Computed values

r2SCAN gives neutral Ga_Sc in Sc3FeGa3Sn2 in #189 (27-atom cell) a largest displacement magnitude among host-lattice atoms of 0.066 Å. r²SCAN+D3(BJ) predicts that a neutral Zn interstitial in Cd2Sn3ZnO6 in Cm (24-atom cell) has a largest displacement magnitude among host-lattice atoms of 3.025 Å. r2SCAN gives neutral O_i in Sr4Ga3Ge in #25 (32-atom cell) a largest displacement magnitude among host-lattice atoms of 0.160 Å. r2SCAN gives neutral B_i in Ti5Mo3 in #25 (32-atom cell) a largest displacement magnitude among host-lattice atoms of 0.349 Å. HSE06 predicts that a neutral Hg interstitial in CdHgZn3Te5 in Cm (30-atom cell) has a largest displacement magnitude among host-lattice atoms of 0.377 Å. r2SCAN gives neutral H_i in HfTiAl2 in #123 (32-atom cell) a largest displacement magnitude among host-lattice atoms of 0.078 Å. r2SCAN predicts that neutral Cu_i in Li2CaThTe4 in #10 (32-atom cell) has a largest displacement magnitude among host-lattice atoms of 0.282 Å. r2SCAN gives neutral Ar_i in cubic antiperovskite Rb3AuO (40-atom cell) a largest displacement magnitude among host-lattice atoms of 0.558 Å. r2SCAN gives a neutral Cu interstitial in CuGa5 in I4/mcm (24-atom cell) a largest displacement magnitude among host-lattice atoms of 0.210 Å. r2SCAN predicts that a neutral Hf interstitial in Hf3Zr3NbN8 in R-3m (30-atom cell) has a largest displacement magnitude among host-lattice atoms of 0.188 Å. HSE06 gives a neutral O interstitial in Cd3Zn4Se7 in R3 (28-atom cell) a largest displacement magnitude among host-lattice atoms of 0.502 Å. r2SCAN gives neutral Pd_i in Cs2PdAuO4 in #38 (32-atom cell) a largest displacement magnitude among host-lattice atoms of 2.752 Å. rVV10 predicts that neutral V_Nb in NbOCl2Br in #5 (30-atom cell) has a largest displacement magnitude among host-lattice atoms of 1.912 Å. HSE06 gives a neutral Ta interstitial in La2TaNbO8 in C2 (24-atom cell) a largest displacement magnitude among host-lattice atoms of 0.345 Å. r2SCAN gives neutral O_i in SrAg9Zn3 in #12 (26-atom cell) a largest displacement magnitude among host-lattice atoms of 0.260 Å. PBEsol gives neutral F_i in Tl2CrFeF6 in #139 (30-atom cell) a largest displacement magnitude among host-lattice atoms of 1.447 Å.